Computed values

| compound | symmetry | functional | remark | result |
|---|---|---|---|---|
| Au2Ge | Fm-3m | r²SCAN | - | C44 14.69 GPa; Voigt-Reuss-Hill Poisson ratio ν_VRH 0.444; vL (polycrystal) 3.028 km s⁻¹; polycrystalline shear wave velocity 0.964 km s⁻¹; Debye temperature from elastic wave velocities 121.8 K |
| RuMnP | #189 | SevenNet-l3i5 (machine-learned potential) | not the ground state | C44 76.23 GPa; Voigt-Reuss-Hill Poisson ratio ν_VRH 0.321; vL (polycrystal) 5.867 km s⁻¹; polycrystalline shear wave velocity 3.013 km s⁻¹; Debye temperature from elastic wave velocities 423.6 K |
| WRhPd6 | P4/mmm | SevenNet-l3i5 (machine-learned potential) | - | C44 82.49 GPa; Γ-point frequency of the computational cell's topmost phonon branch 207.7 cm-1; Voigt-Reuss-Hill Poisson ratio ν_VRH 0.367; vL (polycrystal) 4.677 km s⁻¹; polycrystalline shear wave velocity 2.142 km s⁻¹; Debye temperature from elastic wave velocities 288.9 K |
| In₄Y₆CdMg | #123 | MACE-MPA-0 (machine-learned potential) | - | C44 40.29 GPa; Voigt-Reuss-Hill Poisson ratio ν_VRH 0.312; vL (polycrystal) 3.884 km s⁻¹; polycrystalline shear wave velocity 2.032 km s⁻¹; Debye temperature from elastic wave velocities 226.0 K |
| AlZn₃Pd₄ | #139 | MACE-MPA-0 (machine-learned potential) | doubtful: it relaxed to a cell whose proportions differ from the given one's by over 8% | C44 74.60 GPa; Voigt-Reuss-Hill Poisson ratio ν_VRH 0.409; vL (polycrystal) 4.218 km s⁻¹; polycrystalline shear wave velocity 1.654 km s⁻¹; Debye temperature from elastic wave velocities 229.1 K |
| Mg₂GaZr | #139 | PET-OMAD-S (machine-learned potential) | - | C44 18.71 GPa; Voigt-Reuss-Hill Poisson ratio ν_VRH 0.365 |
| ZnPb₃Se₄ | #166 | GFN1-xTB (tight binding) | - | C44 21.16 GPa; Voigt-Reuss-Hill Poisson ratio ν_VRH 0.387; vL (polycrystal) 3.469 km s⁻¹; polycrystalline shear wave velocity 1.488 km s⁻¹; Debye temperature from elastic wave velocities 171.4 K |
| ScLuO₃ | #160 | SevenNet-l3i5+D3(BJ) (machine-learned potential) | - | C44 67.00 GPa; Voigt-Reuss-Hill Poisson ratio ν_VRH 0.333; vL (polycrystal) 5.969 km s⁻¹; polycrystalline shear wave velocity 2.989 km s⁻¹; Debye temperature from elastic wave velocities 423.8 K |